Computed values

LAK on r2SCAN geometries gives a Ga atom (bonded to 4 O at 1.82 to 1.95 Å) in amorphous indium-gallium oxide (1:5 In:Ga) (quenched sample no. 8, free of defects) (remark: such values missed their lab check; a learned potential made the glass; the sign means little, as η is near 1) a C_Q(⁷¹Ga) of 22.8 MHz.
LAK on r2SCAN geometries predicts that a Ga atom (bonded to 4 O at 1.80 to 1.94 Å) in amorphous In-Ga-Zn oxide (In:Ga:Zn = 1:4:1) (defect-free, quenched sample 7) (remark: such values missed their lab check; a learned potential made the glass) has a C_Q(⁷¹Ga) of -24.2 MHz.
LAK on r2SCAN geometries predicts that a Ga atom (bonded to 4 O; 3.80 Å from the defect) at an O vacancy (charge +2; the missing O was bonded to 2 Ga and 1 Zn; nearest metals Ga at 2.3 Å, Ga at 2.5 Å, Ga at 2.6 Å, Zn at 3.1 Å and Ga at 3.4 Å) in amorphous gallium-zinc oxide (2:1 Ga:Zn) (remark: such values missed their lab check; a learned potential made the glass) has a C_Q(⁷¹Ga) of -15.9 MHz.
LAK on r2SCAN geometries predicts that a Ga atom (bonded to 4 O at 1.83 to 1.87 Å) in amorphous Ga₂O₃ (quenched sample no. 5, free of defects) (remark: such values missed their lab check; a learned potential made the glass) has a C_Q(⁷¹Ga) of -18.4 MHz.
DFT-r2SCAN predicts that a Ga atom (neighbours O at 1.82, 1.86, 1.90 and 1.94 Å; nearest metal Ga at 2.94 Å; 2.2 Å from the defect) at an O vacancy (charge +2; the missing O was bonded to 3 Ga; nearest metals Ga at 2.2 Å, Ga at 2.3 Å, Ga at 2.4 Å, Ga at 2.9 Å and Ga at 3.3 Å) in amorphous gallium-zinc oxide (5:1 Ga:Zn) (remark: such values missed their lab check; a learned potential made the glass) has a C_Q(⁷¹Ga) of -23.5 MHz and an asymmetry ηQ of the quadrupole coupling tensor of 0.25.
r2SCAN with semicore states predicts that a Ga atom (bonded to 5 O at 1.83 to 2.00 Å) in amorphous indium-gallium oxide (1:2 In:Ga) (quenched sample no. 4, free of defects) (remark: such values missed their lab check; a learned potential made the glass) has a C_Q(⁷¹Ga) of -14.8 MHz.